Calculated properties

1. ilmenite-type CuVO3 (R-3), Te substituting for V, 1 in 8: PBEsol theoretical highest occupied to lowest unoccupied eigenvalue gap 0.000 eV
2. SrCaCu4Al6 (P6/mmm): HSEsol theoretical VBM–CBM gap 0.0 eV
3. SrMgRh2Ge2 (P4mm), Sn_Ge (site 1 of 2), sublattice concentration 1/8: HSEsol density of states within about 0.4 eV of the Fermi energy 0.309 states/eV per atom
4. La8P4S3 (C2/m): HSEsol theoretical VBM–CBM gap 0.0 eV
5. NbMoCo5Pt (P1): r2SCAN (remark: doubtful) formation enthalpy -0.1 eV/atom
6. Bi3Se4 (R-3m), S substituting for Se (6-fold site), 1 in 16: r²SCAN+D3(BJ) energy of substitution -0.1 eV
7. Co2Pd2Ni5 (C2/m): rMS-RPBEl density of states within about 0.4 eV of the Fermi energy 0.964 states/eV per atom, spin polarisation in the vicinity of the Fermi level -67.89 %, highest spin magnetic moment among all atomic sites 1.958 μB
8. Ba2Pt3Cu (R-3m): PBEsol volume per atom 20 Å^3/atom
9. HfFeP(100) surface (Pnma), 15.5 Å slab: HSE06 (remark: doubtful: it includes the strain energy of another functional's geometry) surface energy per unit area 2.4 J/m²
10. Y6MoO12 (R-3), Hf_Y, sublattice concentration 1/12: PBEsol (remark: doubtful: two programs disagree under PBEsol) highest spin magnetic moment among all atomic sites 0.531 μB
11. M-type GdTaO4 (C2/c), Bi_Ta, sublattice concentration 1/4: MS1 (remark: doubtful: it includes the strain energy of another functional's geometry) energy of substitution 7.8 eV
12. YScN2 (C2/m), Y_i×, 32 atoms per supercell: HSE06 theoretical largest Eg near the Fermi energy 1.265 eV, theoretical highest occupied to lowest unoccupied eigenvalue gap 0.000 eV